First-principles data

Crystal  Symmetry  Case  Theory  Remark  Result  experiment
BaCuSn3  #107  -  BEEF-vdW  without LO-TO splitting  ω_max(Γ) 158 1/cm  -
Fe2MnNi  #139  -  PBEsol  doubtful  lowest optical phonon frequency at Γ (imaginary shown as negative) 198.0 1/cm  -
O4SnTi  #119  1/1 superlattice  r²SCAN0  -  theoretical Eg 5.0 eV  -
Sr2CoZnO2Se2  P3m1  -1.5% uniaxial strain along [11-20]  r²SCAN  not the ground state; without LO-TO splitting  ω_max(Γ) 631 1/cm  -
KNbO3  Amm2  +1.2% biaxial strain in the (001) plane  r²SCAN  -  lowest optical phonon frequency at Γ (imaginary shown as negative) -163.1 1/cm; ⟨ε∞⟩ 4.902; long-wavelength refractive index n∞ averaged over polarisation directions 2.214  unstrained KNbO3 (Amm2): electronic permittivity = 4.69, refractive index = 2.3
BaI10La2Sr  #5  -  PET-OMat-S (machine-learned potential)  doubtful: the cell and its end members may not have kept one structure  mixing energy relative to BaLaI5 and SrLaI5 in the C2/c structure 1.058 meV atom⁻¹  -
Al2AsIn2N3  #25  -  HSE06  -  average DOS within approximately ±0.2 eV of the Fermi level 0.087 states/eV per atom  -
Ag3Cu2InSn2  #38  -  r²SCAN  -  ΔHf 0.1 eV atom⁻¹  -
GaOSc3  #221  -  BEEF-vdW  -  lowest optical phonon frequency at Γ (imaginary shown as negative) 143.3 1/cm  -
ordered Pt3Si0.5Ge1.5  #12  +1.6% [100] uniaxial strain  r²SCAN  -  average DOS within approximately ±0.2 eV of the Fermi level 0.357 states/eV per atom; E_strain 1.815 meV atom⁻¹; applied uniaxial stress (σ > 0 for tension) 2.201 GPa  -
CuIr2Zn4  #65  -  r²SCAN  -  ΔHf -0.3 eV atom⁻¹  -
H2LiN  #113  -  PET-MAD-S 1.6 (machine-learned potential)  doubtful: it includes the strain energy of another functional's geometry  ΔHf -0.5 eV atom⁻¹  H2LiN (tetragonal, I-4): formation enthalpy = -182 kJ/mol (298 K)
RbSbZn  #194  keeping the KZnSb lattice  HSE06  -  theoretical Eg 1.3 eV  -
CdMgS4Zn2  #121  +1.5% [110] uniaxial strain, lateral dimensions fixed  HSE06  -  theoretical smallest valence-to-conduction band gap at the same k-point 3.131 eV  -
CdInO4Sc  #74  -  r²SCAN  -  electron effective mass m* 0.29 m₀  -
ordered Sn0.5Ge0.5Se2  #12  -0.75% (100) biaxial strain  N12-SX  -  theoretical smallest valence-to-conduction band gap at the same k-point 1.038 eV  -
GaSi3W2  #99  -  PET-OMat-S (machine-learned potential)  -  mean atomic volume 14 Å³/atom  -
CuNi2Zn  #12  -  PET-OMat-S (machine-learned potential)  -  Voigt–Reuss–Hill shear modulus 62.66 GPa; polycrystalline Young's modulus (Hill) 166.6 GPa; Poisson's ratio (Voigt–Reuss–Hill average) 0.329; longitudinal wave velocity of the polycrystalline aggregate 5.285 km s⁻¹; speed of sound (shear waves, polycrystal) 2.667 km s⁻¹; θD from the mean sound velocity 393.2 K  -
As2CuMn2O8  #2  -  TPSSh  -  largest local magnetic moment (spin contribution) 4.566 Bohr magnetons  -
RhSnZr6  #200  -  HSE06  -  mean atomic volume 21 Å³/atom  -
Mg2AgInSe4  I-42m  +0.75% biaxial strain in the (100) plane  EV93  -  ⟨ε∞⟩ 5.487; long-wavelength refractive index n∞ averaged over polarisation directions 2.342  -
Ag2ScF5  Immm  at 1.5 GPa  PBEsol  -  static dielectric constant 10  -
Ag3Mo  #47  -  PET-OMat-S (machine-learned potential)  -  lowest optical phonon frequency at Γ (imaginary shown as negative) 64.95 1/cm  -
BaCu2Si2N  I4/mmm  -  HSE06  -  theoretical Eg 0.0 eV  -